According to HSE06, vacancy-ordered double perovskite rubidium hexachlorozirconate has a calculated E_gap of 5.03 eV.

At the r2SCAN+rVV10 level, dehydroxylated pyrophyllite (Al2O11Si4) shows a calculated E_gap of 4.84 eV.

According to HSE06, the (010) surface of BiAlTe3 [P21/m] (4.1 Å film) has a calculated E_gap of 2.43 eV.

At the r2SCAN+D3(BJ) level, a two-dimensional structure of monoclinic PdSe3Sn [P2_1/m, no. 11] (layer count 2) shows a calculated E_gap of 0.00 eV.

At the PBEsol level, tetragonal GaSb2Ti5 [I4/mcm, no. 140] shows a calculated E_gap of 0.00 eV.

According to PBEsol, monoclinic BrI2Pt [C2/c, no. 15] (remark: doubtful: the gap is so narrow that the bands may be crossed or inverted) has a calculated E_gap of 0.12 eV.

At the HSE06 level, monoclinic Nb3O16Sc4Ta [C2, no. 5] shows a calculated E_gap of 4.91 eV.

At the LDA level, the (100) surface of Zr2CoNi [P21/m] (9.8 Å film) shows a calculated E_gap of 0.00 eV.

According to optB88-vdW, a (100) slab of PdTi (thickness ≈ 11 Å, Ni substituted for the outermost Pd) has a calculated E_gap of 0.00 eV.

According to HSE12+SOC, tetragonal CoRhTaZn [I-4m2, no. 119] has a calculated E_gap of 0.00 eV.

According to mBJ, triclinic AlGaTe5 [P1, no. 1] has a calculated E_gap of 0.98 eV.

At the r²SCAN level, a monoclinic strontium mononitride(001) slab [C2/m, no. 12] (slab thickness = 6.6 Å) shows a calculated E_gap of 0.00 eV.

At the HSE06 level, a hexagonal CoIn(10-10) slab [P6/mmm, no. 191] (slab thickness = 10.4 Å) shows a calculated E_gap of 0.00 eV.

According to HSE06, a tetragonal HfInPtRh(100) slab [I-4m2, no. 119] (slab thickness = 8.4 Å) has a calculated E_gap of 0.00 eV.

At the r²SCAN level, a L12 MnPd3(111) slab (slab thickness = 11.1 Å) shows a calculated E_gap of 0.00 eV.

At the LDA level, the (10-10) surface of Li4BaBi2 [R-3m] (5.6 Å film) (remark: doubtful: the cells may differ in a second way, such as a distortion that only some of them made, so their differences needn't come from the stated change) shows a calculated E_gap of 0.52 eV.